EAM (force field) gives the (100) surface of TaPt3 (Pmmn) (9.1 Å film) a surface energy of 1.81 J/m².
WC gives Sc6TiAlN8 (Fm-3m) a density of states within about 0.4 eV of the Fermi level of 0.130 states/eV per atom.
PBE gives Ni on the Al site (Ni_Al) in Co2AlSi2 (P-3m1) (1 out of 6) a lattice constant a of 3.923 Å, a lattice constant c of 4.620 Å, a mean distance from the doped site to its 6 nearest neighbours of 2.382 Å and a change in volume per atom of -0.481 %.
HSE06 gives an isolated sheet of BiSbSeTe2 (R3m) (layer count 1) (remark: doubtful) an ionization potential of 5.85 eV.
GFN1-xTB (tight binding) gives Ge2Si3 (Cm) a theoretical widest gap near the Fermi level of 0.412 eV and a theoretical gap between filled and empty levels of 0.412 eV.
HSE06 gives a neutral Y antisite on the Sc site (Y_Sc) in YScIn2N4 (R-3m) (32 atoms/cell) a theoretical widest gap near the Fermi level of 2.863 eV and a theoretical gap between filled and empty levels of 2.863 eV.
PET-OMAD-S (machine-learned potential) gives the (11-20) surface of ScAlN2 (P3m1) (5.0 Å thick film) a surface energy of 1.66 J/m².
PBEsol+D3 predicts that the (010) surface of LiB2C4 (Amm2) (11.8 Å thick film) has a work function of 5.76 eV.
PBE predicts that the (11-20) surface of 3R-LaCuO2 (7.7 Å thick film) has a theoretical band gap of 2.07 eV.
r2SCAN predicts that Ta on the Mo site (Ta_Mo) in WMoO6 (P4cc) (1 out of 4) (remark: doubtful: it includes the strain energy of another functional's geometry) has a substitution energy of -1.24 eV.
PBE predicts that Sn on the Al site (Sn_Al) (11-fold site) in Cu2Al3 (P-3m1) (16.7% Sn substitution) has a density of states within about 0.4 eV of the Fermi level of 0.332 states/eV per atom.
RPBE predicts that the (110) surface of W (8.9 Å thick film) has a density of states within about 0.2 eV of the Fermi level of 0.711 states/eV per atom.
PBEsol predicts that In2Al2P3Sb (Amm2) has a transverse speed of sound in a polycrystal of 2.817 km/s and an elastic Debye temperature of 320.5 K.
rev-vdW-DF2 predicts that Sc2Ge2Te5 (P-3m1) has a lattice constant a of 4.170 Å and a lattice constant c of 17.06 Å.
PBEsol predicts that Sb on the Ge site (Sb_Ge) (site 2 of 6) in Sn2Ge3Si3 (P1) (1 out of 12) has a substitution energy of 0.62 eV.
r2SCAN predicts that an isolated sheet of rhombohedral Sb2Te3 (R-3m) (number of layers: 2) has an ionization potential of 4.84 eV.